Computed values

full-Heusler Co₂ZrGa (#225) / r²SCAN / imaginary part of the interband dielectric function at 0.5 eV 16 / imaginary part of the interband dielectric function at 0.75 eV 13 / imaginary part of the interband dielectric function at 1 eV 14 / imaginary part of the interband dielectric function at 1.25 eV 15 / imaginary part of the interband dielectric function at 1.5 eV 17 / imaginary part of the interband dielectric function at 2 eV 17
Ca7Ni4Si13 (P4/m) / r²SCAN / N(E_F) 0.35 per eV per atom
Ta₃W (#65) / r²SCAN / Bader volume averaged over Ta sites 17.1 Å^3 / Bader volume averaged over W sites 18.4 Å^3
BaAg₅Al₂ (#71) / r²SCAN / cell volume per atom 21.7 Å3/atom
Y₂MgNi (#123) / r²SCAN / C11 112 GPa / C12 31.7 GPa / C13 43.8 GPa / C33 58.3 GPa / C44 34.5 GPa / C66 21.3 GPa
NbFeB₄ (#191) / r²SCAN / N(E_F) 0.28 per eV per atom
Sr₅Mg (#12) / r²SCAN (remark: metallic, and in good metals electrons carry most of the heat) / bulk-to-shear modulus ratio 1.68 / longitudinal sound velocity v_L 3.08 km/s / transverse elastic wave velocity v_t 1.77 km/s / Debye-averaged speed of sound 1.97 km/s / T_D 159 K / κ_min 0.27 W/(m·K)
Na₄UPu₃Se₈ (#166) / r2SCAN+rVV10 / electron effective mass 5.30 m_e